Simulation summary

InP with 15% GaP, doped with 10^19.2 cm⁻³ Mg, grown at 725 °C with anion share 0 and 10^−1.5 bar of hydrogen, annealed at 375 °C / VASP (PBEsol with hybrid band edges) / log10 of the holes per cm³ 17.04 / log10 of the solubility per cm³ 18.83 / supersaturation 0.0512 eV
CuI with Se impurities at 10^15 cm⁻³, grown at 200 °C under conditions corresponding to 0.8 on a scale from anion-poor (0) to anion-rich (1) / VASP (PBEsol with hybrid band edges) / log10 of the holes per cm³ 18.71 / log10 of the compensating charge per cm³ 16.37 / log10 of the solubility per cm³ 15.37 / supersaturation -0.0173 eV
GaSe with Cd impurities at 10^17.1 cm⁻³, grown at 700 °C under conditions corresponding to 1 on a scale from anion-poor (0) to anion-rich (1) / VASP (PBEsol with hybrid band edges) / log10 of the holes per cm³ 16.31 / log10 of the compensating charge per cm³ 16.29 / supersaturation 0.00264 eV
GaAs doped with beryllium (10^19.49 cm⁻³) and antimony (10^20.5 cm⁻³) and annealed at 475 °C following growth at 1000 °C in 10^−1 bar of hydrogen with anion share 0.5 / our DFT code (r2SCAN) / log10 of the holes per cm³ 19.49 / log10 of the compensating charge per cm³ 14.83 / log10 of the solubility per cm³ 20.79 / supersaturation -0.248 eV
Ge, doped with 10^19.25 cm⁻³ Ga, grown at 900 °C / VASP (PBEsol) / log10 of the holes per cm³ 19.28 / log10 of the solubility per cm³ 20.96 / supersaturation -0.987 eV
sodium-doped SnS with a dopant concentration of 10^19.3 cm⁻³, grown at 650 °C with anion share 1 and a hydrogen partial pressure of 10^0 bar / our DFT code (r2SCAN) (remark: hydrogen from H2 or its compound with the anion, whichever gives it the lower chemical potential) / log10 of the holes per cm³ 20.34 / log10 of the compensating charge per cm³ 14.8 / log10 of the solubility per cm³ 20.68 / supersaturation -0.383 eV
ZnTe, doped with 10^17.5 cm⁻³ P and 10^17 cm⁻³ Cl, grown at 450 °C with anion share 0.3 / VASP (PBEsol with hybrid band edges) / log10 of the holes per cm³ 17.25 / log10 of the compensating charge per cm³ 16.99 / supersaturation -0.0147 eV
GaSb-based alloy (AlSb fraction: 12%, dopant: Zn, doping level: 10^19.8/cm³, growth temp.: 700 °C, anion share: 0) / our DFT code (r2SCAN) / log10 of the holes per cm³ 19.88 / acceptor level 0.0134 eV / log10 of the compensating charge per cm³ 13.21 / log10 of the solubility per cm³ 20.37 / supersaturation -0.283 eV
4H-SiC grown at T = 2200 °C with anion share 1 and doped with Al to 10^17.9 cm^-3 / VASP (PBEsol with hybrid band edges) / log10 of the holes per cm³ 15.78 / log10 of the compensating charge per cm³ 15.06 / supersaturation -1.80 eV
crystal of CuInSe₂ grown at anion share 0.8, copper share 0.5 and a temperature of 450 °C, with zinc doping of 10^15.7 per cm³ / VASP (PBEsol) / log10 of the holes per cm³ 20.55 / log10 of the compensating charge per cm³ 18.21 / supersaturation -0.770 eV
WS₂-based alloy (MoS₂ fraction: 25%, dopant: Nb, doping level: 10^20.5/cm³, growth temp.: 1100 °C, anion share: 0.85) / HSE06 defect energies with mass action / log10 of the holes per cm³ 20.50 / supersaturation -0.130 eV
GaAs with 6% GaSb, doped with 10^19.28 cm⁻³ Be, grown at 590 °C with anion share 0.7 / our DFT code (r2SCAN) / log10 of the holes per cm³ 19.28 / log10 of the compensating charge per cm³ 12.84 / supersaturation -0.410 eV